At the r2SCAN+U+rVV10 level, FeO₃Tc (Cc) shows a maximum magnetic moment on an individual atom of 3.39 Bohr magnetons and a volume magnetization μ0M of 0.00 T. According to r2SCAN+U, Li3NiOF3 (P4/mmm) has a net spin moment of 0.00 μ_B/atom. At the HSE06 level, As₂Sr₂Zn (Pmmn) shows a calculated direct gap Eg^dir of 0.79 eV. According to HSE06+D3, BiO₂Tl (C2/c) has a calculated energy gap of 1.69 eV.